## ScGaAl (space group Pnma), (100) surface, 9.9 Å film
DFT-LDA results
remark: doubtful: it includes the strain energy of another functional's geometry
surface energy: 1.77 J/m2

## TaNb3As2P2 (space group P1), tungsten-on-niobium substitution (next to 2 As and 4 P), 1-in-9 replacement
DFT (PBEsol) results
substitution energy: 1.29 eV

## MgEr2 (space group I4/mmm)
PBEsol+SOC results
net magnetic moment: 1.44 μB/atom

## SrRh2 (space group P63/mmc), (10-10) surface, 9.3 Å film
HSE06 hybrid DFT results
work function: 2.47 eV

## Cu3SbTe4 (space group I-42m)
HISS results
density of states within about 0.2 eV of the Fermi level: 0.067 states/eV per atom

## K2Pd2CoS4 (space group Fmmm)
DFT (PBEsol) results
density of states within about 0.2 eV of the Fermi level: 0.336 states/eV per atom
spin polarisation near the Fermi level: -99.19 %
shear modulus (Hill average): 8.12 GPa
Young's modulus (Hill average): 22.23 GPa
largest spin moment on one atom: 0.916 μB
Poisson's ratio (Hill average): 0.369

## Fr4ClBr3 (space group Pm-3m), selenium-on-bromine substitution, 1-in-12 replacement
HSE06 hybrid DFT results
lattice constant a: 7.438 Å
mean distance from the doped site to its 6 nearest neighbours: 3.740 Å
change in volume per atom: 0.261 %

## Ti6Co2NiPd3 (space group Cmmm)
mBEEF results
calculated band gap: 0.00 eV

## Ni4Zn (space group R-3m)
r2SCAN meta-GGA results
density of states within about 0.4 eV of the Fermi level: 1.002 states/eV per atom
spin polarisation near the Fermi level: -63.98 %
largest spin moment on one atom: 0.797 μB

## Ir4PtAl5 (space group P4/mmm), (1 1 0) face, slab thickness = 8.3 Å
HSE06 hybrid DFT results
work function: 5.09 eV

## Al4NP3 (space group R3m), (11-20) face, slab thickness = 3.7 Å
DFT (PBEsol) results
electron affinity: 3.70 eV

## Ac2SiBr2 (space group P-3m1), sheet, 2 layers
HSE06+D3(BJ) results
ionization energy: 4.92 eV

## Zr3CoGe2 (space group Pnma), (1 0 0) face, slab thickness = 5.3 Å
HSEsol results
calculated band gap: 0.00 eV

## HfZrTi6Pd8In4Sb4 (space group C2)
r2SCAN meta-GGA results
remark: doubtful
mean electron effective mass: 1.13 m_e

## 4Hc-tantalum diselenide, iodine-on-selenium substitution (site 2 of 4), 1-in-24 replacement
r2SCAN+D3(BJ) results
density of states within about 0.4 eV of the Fermi level: 0.620 states/eV per atom

## SnZrCl6 (space group R-3), Sb substituting for Sn, 1 in 4
DFT-LDA results
remark: doubtful
net spin moment of the cell: 0.003 μB
largest spin moment on one atom: 0.000 μB

## ScRuSi (space group P-62m), (10-10) face, slab thickness = 11.9 Å
r2SCAN meta-GGA results
work function: 3.97 eV

## rock-salt chromium nitride (space group Fm-3m), tantalum-on-chromium substitution, 1-in-16 replacement
DFT (PBEsol) results
remark: not the ground state; doubtful
net spin moment of the cell: 31.3 μB

## Ir4Al (space group I4/m)
SevenNet-l3i5 (machine-learned potential) results
formation energy: -0.29 eV/atom

## V4Mo5 (space group I4/mmm), (1 1 0) face, slab thickness = 6.5 Å
DFT (PBEsol) results
work function: 4.79 eV

## Ca3GaN (space group Pm-3m), neutral gallium monovacancy, simulation box of 35 atoms
DFT (PBEsol) results
density of states within about 0.4 eV of the Fermi level: 0.672 states/eV per atom

## BeHg2Te3 (space group P1), silver-on-mercury substitution (site 2 of 4), 1-in-8 replacement
HSE06 hybrid DFT results
calculated widest gap near the Fermi level: 0.784 eV
calculated gap between filled and empty levels: 0.000 eV

## C3NH5Br (space group P-1), sheet, 2 ML
PET-MAD-S 1.6+D3(BJ) (machine-learned potential) results
cleavage energy: 0.28 J/m2

## Mg3HgS4 (space group Cmmm), neutral Hg vacancy, 32-atom cell
MS0 results
remark: doubtful: the moment doesn't fit the electron count, so bands are partly filled on this k-mesh
net spin moment of the cell: 0.705 μB
largest spin moment on one atom: 0.061 μB

## BaAg2SiS2Te2 (space group C2), (100) surface, 14.2 Å film
r2SCAN+SOC results
remark: doubtful: it includes the strain energy of another functional's geometry
surface energy: 0.22 J/m2

## Au5Ag4In2 (space group Pbam), (0 1 0) face, slab thickness = 9.3 Å
r2SCAN meta-GGA results
remark: doubtful
density of states within about 0.2 eV of the Fermi level: 0.328 states/eV per atom

## BaMg2Ag4Zn (space group R-3m), Au substituting for Ag (13-fold site), 1 in 16
HSE06 hybrid DFT results
density of states within about 0.4 eV of the Fermi level: 0.366 states/eV per atom

## Fe5Co3B8 (space group Pm), neutral cobalt monovacancy (site 2 of 3), simulation box of 32 atoms
r2SCAN meta-GGA results
density of states within about 0.4 eV of the Fermi level: 0.500 states/eV per atom
spin polarisation near the Fermi level: -24.30 %
net spin moment of the cell: 16.29 μB
largest spin moment on one atom: 2.072 μB

## Mo3SnS6Se2 (space group P3m1), neutral selenium-on-molybdenum antisite defect (site 1 of 3), simulation box of 36 atoms
HSE06 hybrid DFT results
density of states within about 0.4 eV of the Fermi level: 0.072 states/eV per atom

## CdZn4Se4Te (space group R3m), (11-20) face, slab thickness = 4.1 Å
r2SCAN meta-GGA results
surface energy: 0.24 J/m2

## Ti3Pd2Al2 (space group R-3m), neutral Al-on-Ti antisite (next to 6 Al, 4 Pd and 4 Ti), 28-atom cell, from the pure elements
r2SCAN+D3(BJ)-ATM results
remark: doubtful: it includes the strain energy of another functional's geometry
formation energy: -0.14 eV

## alpha-cristobalite silica, (0 0 1) face, slab thickness = 8.8 Å
PET-OMat-S (machine-learned potential) results
surface energy: 1.91 J/m2
lab value: SiO2 (phase not stated): mean surface energy = 0.307 J/m² (silica)